{"formula": "rhombohedral InCoF6", "sg": "R-3, rhombohedral", "xc": "PBEsol", "lowest q = 0 optical phonon frequency ν_opt (minus sign if imaginary) [cm⁻¹]": 114.4}